Simulation summary

amorphous InGaZnO4, O atom (bonded to 3 In and 1 Zn; 3.43 Å from the defect) at an O vacancy (charge +2; the missing O was bonded to 3 In and 1 Zn; nearest metals In at 2.2 Å, Zn at 2.3 Å, In at 2.4 Å, In at 2.6 Å and Ga at 3.1 Å) | HSE06 on r2SCAN geometries (remark: such values missed their lab check; a learned potential made the glass) | ¹⁷O quadrupole coupling constant (C_Q): -3.94 MHz